Simulation summary

ordered Cd₀.₅Zn₀.₅Sb (P2₁/c, No. 14) was studied in DFT-r2SCAN, where its calculated electronic band gap equals 0.30 eV. In experiments on InSb (F-43m), the ionisation energy is 4.8 eV (photoemission threshold). The (11-20) surface of 4H-InSb (P63mc) was studied in DFT-r2SCAN, where its ionization energy equals 4.88 eV. Within DFT-r2SCAN, the aluminum hydride Al₂H (P4₂/mnm, No. 136) is found to have a formation energy of 0.34 eV atom⁻¹. InW2O6 (Fm-3m) was studied in r2SCAN+rVV10 (remark: the magnetic order is undecided), where its magnetization M equals 0.03 μB/atom. ordered Cd₀.₅Zn₀.₅Te₀.₅Se₀.₅ (R3m, No. 160) was studied in DFT-r2SCAN, where its bulk modulus B equals 50 GPa. Within r2SCAN+rVV10, AgInAlOF₅ (Imma, No. 74) is found to have a bulk modulus B of 64 GPa. Sr2LaNb4SbO8 (P21/m) was studied in DFT-r2SCAN, where its formation energy equals -2.68 eV atom⁻¹. Zn2SeS (R3m) was studied in DFT-r2SCAN, where its magnetization M equals 0.00 μB/atom.